DFT results

* Ni2Co3 (space group #166): DFT-r2SCAN stiffness matrix element C11 402 GPa, stiffness matrix element C12 144 GPa, stiffness matrix element C13 111 GPa, stiffness matrix element C33 423 GPa, stiffness matrix element C44 83.8 GPa, stiffness matrix element C14 -43.2 GPa
* PtLa3 (space group #62): DFT-r2SCAN stiffness matrix element C11 72.5 GPa, stiffness matrix element C12 23.0 GPa, stiffness matrix element C13 31.9 GPa, stiffness matrix element C22 56.4 GPa, stiffness matrix element C23 28.8 GPa, stiffness matrix element C33 57.0 GPa